| Formula | Symmetry | Case | Method | Remark | Result |
|---|---|---|---|---|---|
| Hf2S3 | - | film with its surfaces parallel to the (010) planes, about 11 Å thick, with Se for the outermost S | r²SCAN | - | vacuum work function 4.03 eV |
| Al4HfZr2C6 | R3m, No. 160 | Cd at the Al position (site 2 of 4), 1 in 16 | mBEEF | doubtful: it includes the strain energy of another functional's geometry | substitution energy E_sub 3.72 eV |
| Cu8Se | I4/mmm, No. 139 | - | LDA | doubtful: it includes the strain energy of another functional's geometry | heat of formation 0.09 eV/atom |
| Fe5Ge3 | Im-3m, No. 229 | - | rVV10 | - | heat of formation 0.06 eV/atom |
| V3Mo8 | C2/m, No. 12 | (100) slab, 14.1 Å film | r²SCAN | - | mean NN distance 2.631 Å; film thickness measured between the outermost atomic centers 13.27 Å; shortest nearest-neighbor distance 2.491 Å |
| CaAu2Zn5 | Immm, No. 71 | (010) slab, 11.1 Å film | HISS | - | D(E) averaged from about 0.2 eV below to about 0.2 eV above E_F 0.323 states/eV per atom |
| LaTiSb2 | P4/nmm | (101) surface, 11.9 Å film | PET-MAD-S 1.6 (machine-learned potential) | - | surface formation energy 0.93 J/m² |
| LiMoOsAl | F-43m, No. 216 | (110) slab, 10.6 Å film | HSE06 | - | calculated E_g 0.00 eV |
| VHf2TaC4 | R-3m, No. 166 | - | PBEsol | - | bulk elastic modulus 287 GPa |
| BaYMnS4 | P21/m, No. 11 | K at the Ba position, 1 in 4 | HSE06 | doubtful: it includes the strain energy of another functional's geometry | substitution energy E_sub 3.34 eV |
| TiNbGaC | P-3m1, No. 164 | neutral Nb-on-Ga antisite defect, 32-atom cell | r²SCAN | - | mean radial displacement of the defect's first coordination shell (positive outward) 0.015 Å; maximum host-atom displacement 0.065 Å |
| Na3InCl6 | R3, No. 146 | Pb at the Na position (site 3 of 3), 1 in 9 | PBEsol+D3(BJ) | - | total spin magnetic moment of the cell 1 μ_B; maximum atom-resolved spin moment 0.433 μ_B |
| In2Po5 | C2/m | sheet, 2 layers | HSE06+D3 | - | cleaving energy 0.26 J/m² |
| La5PSb4 | I4/mmm, No. 139 | (100) slab, 9.0 Å film | HSEsol | - | E_vac − E_CBM 3.53 eV |
| Sn3GeSi2 | Cm, No. 8 | neutral Ge-on-Sn antisite defect (next to 1 Ge and 3 Sn), 36-atom cell | r2SCAN+SOC | - | D(E) averaged from about 0.4 eV below to about 0.4 eV above E_F 0.054 states/eV per atom |
| In2Al4As3Sb3 | P1, No. 1 | Sn at the As position (next to 3 Al and 1 In), 1 in 6 | MS2 | doubtful: it includes the strain energy of another functional's geometry | substitution energy E_sub 1.60 eV |
| NiAgCu2In8 | C222, No. 21 | Cd at the Cu position (next to 8 In and 2 Ni), 1 in 6 | HISS | - | D(E) averaged from about 0.4 eV below to about 0.4 eV above E_F 0.307 states/eV per atom |
| Ti6AlSnC2 | Fm-3m, No. 225 | - | MACE-MPA-0 (machine-learned potential) | - | mean atomic volume 14.7 A^3/atom |
| Cu2HgSnSe3Te | Cm | neutral Sn vacancy, 32-atom cell, from the pure elements | r2SCAN+SOC | doubtful: it includes the strain energy of another functional's geometry | E_form 2.42 eV |
| ZrCuAl | Imma, No. 74 | - | MS2 | - | D(E) averaged from about 0.4 eV below to about 0.4 eV above E_F 0.934 states/eV per atom |
| FeIr4Zn | - | film with its surfaces parallel to the (110) planes, about 8 Å thick, with Os for the outermost Fe | LDA | - | net magnetic moment μ 0.12 μ_B/atom |
| ScHf3Al8 | P3m1, No. 156 | neutral N in an interstitial position, 36-atom cell, from the pure elements | SCAN | doubtful: it includes the strain energy of another functional's geometry | E_form -1.24 eV |
| Hf2Ta5C7 | R-3m | - | MACE-MPA-0 (machine-learned potential) | - | polycrystalline shear modulus in the Voigt-Reuss-Hill approximation 225.8 GPa; Young's modulus (Voigt–Reuss–Hill average) 559.5 GPa; elastic constant C11 643.2 GPa; elastic constant C12 198.6 GPa; elastic constant C13 223.1 GPa; elastic constant C33 636.3 GPa |
| Sr2NH | R-3m, No. 166 | (11-20) slab, 13.2 Å film | r²SCAN | - | surface formation energy 0.98 J/m² |
| K2HOBr | P21/m, No. 11 | (100) slab, 19.0 Å film | PET-MAD-S 1.6 (machine-learned potential) | - | surface formation energy 0.22 J/m² |
| La2Ni3IrGe4 | Cmm2, No. 35 | - | HSE06 | - | D(E) averaged from about 0.4 eV below to about 0.4 eV above E_F 0.442 states/eV per atom |
| YSc5N6 | P4/mmm | Pb substituting for Sc (site 2 of 3), 1 in 20 | MS1 | doubtful: it includes the strain energy of another functional's geometry | substitution energy E_sub 7.21 eV |
| SbAs2Se6 | C2/c, No. 15 | - | HSE06 | doubtful: it includes the strain energy of another functional's geometry | heat of formation 0.02 eV/atom |
| CaPdTeO6 | P312, No. 149 | - | r2SCAN+D3(BJ)-ATM | - | mean atomic volume 12.8 A^3/atom |
| LuCuO2 | P63/mmc, No. 194 | Ti at the Lu position, 1 in 8 | MACE-MPA-0 (machine-learned potential) | - | substitution energy E_sub 1.70 eV |
| Mo2V2S5Se3 | Pm | neutral V vacancy (next to 1 S and 5 Se), 24-atom cell | HISS | doubtful: the cell, or its vacuum, may be too small for this result | D(E) averaged from about 0.4 eV below to about 0.4 eV above E_F 0.233 states/eV per atom |
| Sc2TeSe | P-6m2, No. 187 | neutral C in an interstitial position, 48-atom cell | MS-PBEl | - | D(E) averaged from about 0.4 eV below to about 0.4 eV above E_F 0.613 states/eV per atom |